Calculated properties

Within DFT (r2SCAN), migration of the Ag<sub>Rh</sub>–Va<sub>Rh</sub> pair in fcc metallic rhodium (path: the lowest for long-range travel) (remark: the same calculation in PBEsol missed its lab check) is found to have a migration volume (positive if pressure raises the barrier) of 2.9 Å³, a slope of the migration barrier with tensile biaxial strain in the (111) plane (minimum over orientations) of -95 meV/%, a slope of the migration barrier with tensile biaxial strain in the (111) plane (maximum over orientations) of -54 meV/%, a slope of the migration barrier with tensile strain under uniaxial stress along [100] (minimum over orientations) of -131 meV/% and a slope of the migration barrier with tensile strain under uniaxial stress along [100] (maximum over orientations) of 48 meV/%.
The recoil ejection of H from the surface of α-cristobalite SiO2(101) with 4.9 Si-H per nm² (single trajectory, topmost H bonded to 1 surface Si atom and given 4.518 eV of kinetic energy along the outward normal, 1.63 nm² supercell, T = 0 K) was studied in r2SCAN molecular dynamics, where its greatest force pulling the H back equals 3.45 eV/Å, its rise of the H at the greatest force equals 0.62 Å, its angle of its flight from the normal (as the H comes clear) equals 27 degrees, its kinetic energy of its lateral motion (as the H comes clear) equals 0.05 eV, its kinetic energy of the slab (as the H comes clear) equals 0.03 eV and its largest displacement in the slab (as the H comes clear) equals 0.07 Å.
the 180° wall between polar domains on the (31-40) plane of wurtzite BeO (kinked IDB*, kink spacing 3½ cells, migrating by kink motion, -4% biaxial strain perpendicular to the polar axis) was studied in r2SCAN+rVV10 (remark: this method missed its lab check), where its expansion across the wall equals 2 pm.
Within HSE06 (relaxed in HSE06), a substitutional nitrogen impurity (N_O) in amorphous In-Ga-Zn-O of composition In:Ga:Zn = 3:1:2 (site: O, original coordination: 2 Zn (1.93, 1.94 Å) + 1 In (2.05 Å), Fermi level: CBM, reference states: ½N<sub>2</sub> and ½O<sub>2</sub>) (remark: a learned potential made the glass; not checked against measurements, and a related check on crystals missed; one site in one model) is found to have a formation energy (charge +1) of 5.46 eV, a formation energy (charge 0) of 4.60 eV and a formation energy (charge -1) of 4.25 eV.
Within HSE06-D3(BJ)//r2SCAN+rVV10 with a ωB97M-V cluster correction, the reaction BH3(g) → BH2* + H* (dissociative adsorption; BH2 goes to the Ge atom and H to the Si atom) at two bonded surface atoms (bare Si and bare Ge) on otherwise H-covered Si(110) (1.25 nm² cell) (remark: r2SCAN+rVV10 missed its lab check on barriers) is found to have an activation barrier (from the adsorbed state) of 0.01 eV, a transition-state energy (relative to the separated reactants) of -1.44 eV and a reverse barrier of 0.42 eV.
copper (Cu) (Fm-3m) (under (111)[11-2] shear, all other stress components relaxed) was studied in DFT (r2SCAN), where its stiffness of the softest long-wavelength acoustic wave (at 10.5% shear strain) equals 12.9 GPa.
Within hybrid DFT (HSE06), the B-H pair (B<sub>Al</sub>–H<sub>i</sub>) in wurtzite aluminum nitride (minimum-energy configuration at every charge state) (remark: not checked against measurements) is found to have a transition level above the valence band top at a hydrostatic volume change of -1.5% (+1/-1) of 3.938 eV, a transition level above the valence band top at a hydrostatic volume change of +1.5% (+1/-1) of 3.912 eV, a transition level above the valence band top at -2% biaxial strain in the (001) plane (+1/-1) of 4.109 eV, a transition level above the valence band top at +2% biaxial strain in the (001) plane (+1/-1) of 3.725 eV, a transition level above the valence band top at -1% strain under uniaxial stress along [100] in the most favourable orientation (+1/-1) of 3.972 eV and a transition level above the valence band top at +1% strain under uniaxial stress along [100] in the most favourable orientation (+1/-1) of 3.893 eV.
Within RPBE ΔSCF on r2SCAN+rVV10 geometries, a surface Al atom (bonded to 6 Ru and 3 Al, and to Cl of the adsorbate; level with the adsorbate-free surface's top heavy atom; one of 3 alike) beside reacted SiMeCl3 (split into CH3Si (on Al and Ru) and 3 × Cl (on Al and Ru)) on clean (110)-oriented RuAl surface (θ = 1.00 nm⁻²) (remark: its lab check passed, but had no case like this; its calibration, in a metal, may not carry over; other products may be lower) is found to have a core-level Al 2p3/2 binding energy (from the Fermi level, calibrated to one measured line) of 72.31 eV.
Within LAK on r2SCAN geometries, an O atom (bonded to 2 In and 1 Zn; 1.60 Å from the defect) at interstitial H (charge +1; as a hydroxyl; nearest metals Zn at 2.4 Å, In at 2.5 Å, In at 2.7 Å, In at 2.7 Å and Zn at 3.6 Å) in amorphous InGaZnO4 of low density (5.24 g/cm³) (remark: such values missed their lab check; a learned potential made the glass) is found to have a quadrupole coupling C_Q of ¹⁷O of 3.72 MHz.
Within r2SCAN+rVV10//rev-vdW-DF2, the reaction Ti(CH3)CpCl2* → TiCpCl2* + CH3* on Al-terminated Al3Ti(110) (remark: the same calculation in rev-vdW-DF2 missed its lab check; the barrier may be far too high, as the path may not begin at the reactant's lowest pose; only an estimate, as no saddle converged) is found to have an activation barrier from the adsorbed reactant of 0.45 eV.
A C atom (bonded to 3 H and C; one of 6 alike) of intact adsorbed SiH2(NHtBu)2 on hydroxylated monoclinic HfO2(-111), with 2.3 terminal OH and 2.3 bridging OH per nm² (coverage 0.76 per nm²) was studied in r2SCAN ΔSCF on r2SCAN+rVV10 geometries (remark: its lab check passed, but had no case like this), where its core-level C 1s binding energy (from the vacuum level of the adsorbate-free surface, calibrated to one measured line) equals 289.39 eV.
The reaction SiCl2(g) → SiCl2* (addition to dangling bonds; the Si atom bridges the two sites) at the two atoms of one dimer (bare Ge and bare Ge) on otherwise Cl-covered Ge(001)-2×1 (2.56 nm² cell) was studied in r2SCAN+rVV10 (remark: this method missed its lab check on barriers; no saddle was found), where its activation barrier (from the start of the path) equals 0.00 eV.
Within LAK, an O vacancy in an Mo(110)/monoclinic HfO<sub>2</sub>(010)/Mo(110) stack with 5.6 more O per nm² (1.7 angstrom from the electrode's outer atomic plane at interface no. 2, bonding partners 2 Hf and 2 Mo, 9.4×10¹³ per square centimetre) (remark: one site in one model) is found to have a number of Bader electrons that the electrode gains from the defect of 0.92.
A Zn atom (bonded to 4 O at 1.96 to 2.17 Å) in amorphous In-Zn oxide (In:Zn = 1:3) (defect-free, quenched sample 1) was studied in r2SCAN with semicore states (remark: such values missed their lab check; a learned potential made the glass), where its quadrupole coupling C_Q of ⁶⁷Zn equals 47.1 MHz.
Within DFT (LDA), tetragonal (P42/nmc) ZrO2 with Ge on 12.5% of the cation sites, with the dopants filling adjacent cation planes in turn, normal to the polar phase's b axis (stress-free, Zr28Ge4O64 cell) (remark: the same calculation in r2SCAN+rVV10 missed its lab check) is found to have a mean static permittivity (at fixed strain) of 28.7, a lowest principal static permittivity (at fixed strain) of 26.3, a middle principal static permittivity (at fixed strain) of 26.6 and a highest principal static permittivity (at fixed strain) of 33.1.
An In atom (bonded to 5 O; 3.73 Å from the defect) at an O vacancy holding one H (charge -1; as H on metal; the missing O was bonded to 1 In, 1 Ga and 1 Zn; nearest metals Ga at 2.0 Å, In at 2.1 Å, Zn at 2.4 Å, In at 3.2 Å and Zn at 3.5 Å) in amorphous multicomponent oxide with In, Ga and Zn cations in a mole ratio of 1:1:4 was studied in LAK on r2SCAN geometries (remark: such values missed their lab check, which had only other elements; a learned potential made the glass; it may ionize in a larger cell; metals trap two of the electrons, and in HSE06 such forms are almost never as stable as charge +1; the sign means little, as η is near 1), where its quadrupole coupling C_Q of ¹¹⁵In equals 193 MHz.
W-doped monoclinic Hf<sub>0.5</sub>Zr<sub>0.5</sub>O<sub>2</sub> (P21/c) with 6.25% of cation sites doped and charge-compensating cation vacancies on 3.12% of cation sites (fully relaxed, single Zr<sub>15</sub>Hf<sub>14</sub>W<sub>2</sub>O<sub>64</sub> SQS) was studied in hybrid DFT (HSE06), where its mean static permittivity (at fixed strain) equals 19.4, its lowest principal static permittivity (at fixed strain) equals 16.0, its middle principal static permittivity (at fixed strain) equals 20.2 and its highest principal static permittivity (at fixed strain) equals 21.8.
Within LAK on r2SCAN geometries, an O atom (bonded to 2 In and 1 Ga at 1.99 to 2.12 Å) in amorphous multicomponent oxide with In, Ga and Zn cations in a mole ratio of 4:1:1 (defect-free, melt-quenched sample 1) (remark: such values missed their lab check; a learned potential made the glass) is found to have a quadrupole coupling C_Q of ¹⁷O of 3.65 MHz.
Y on the Ga site (Y<sub>Ga</sub>) in ZB gallium(III) arsenide (charge-neutral) was studied in DFT-PBEsol (remark: from a small supercell, whose images affect the defect strongly), where its distance from Y to As (the 4 nearest As) equals 2.70 Å and its stretching force constant between Y and As (the 4 nearest As) equals 7.2 eV/Å².
the reaction Ru(tmm)(CO)3(g) + 3 [AlH(CH3)2]2(g) → RuAl6(s) + CH3C(CH2)CH3(g) + 3 CO(g) + 2 H2(g) + 12 CH3(g) (tmm: trimethylenemethane) was studied in ωB97M(2) with measured sublimation enthalpies and rev-vdW-DF2's formation energy of the solid (remark: the same calculation in ωB97M-V missed its lab check), where its reaction enthalpy at 298 K equals 21.67 eV.
Within r2SCAN+rVV10//rev-vdW-DF2, scission of SiN(CH<sub>3</sub>)<sub>2</sub>* into N(CH<sub>3</sub>)<sub>2</sub>* and Si* on an Si-terminated Mo<sub>3</sub>Si(110) surface (remark: not checked against measurements) is found to have a reaction energy (each species adsorbed separately) of -0.09 eV.
the reaction Ir(acac)3* → Ir(acac)2* + acac* on Al/Ir-terminated IrAl(110) (acac: acetylacetonate) was studied in rev-vdW-DF2 (remark: this method missed its lab check; DFT didn't follow the whole path), where its activation barrier from the adsorbed reactant equals 0.84 eV and its energy of the transition state relative to the gas-phase reactant equals -0.42 eV.
MgO (Fm-3m) (in tension along [100], other stresses relaxed) was studied in RPBE (remark: the same calculation in r2SCAN missed its lab check; in r2SCAN an instability sets in before the peak), where its ideal tensile strength (first peak of the true stress) equals 12.3 GPa.
Within ωB97M-V//ωB97X-D3(BJ), the gas-phase ion-pair formation e⁻ + HfCl4(NH3) → HfCl4⁻ + NH3⁺ + e⁻ (remark: not checked against measurements) is found to have a thermochemical threshold energy at 0 K of 9.92 eV.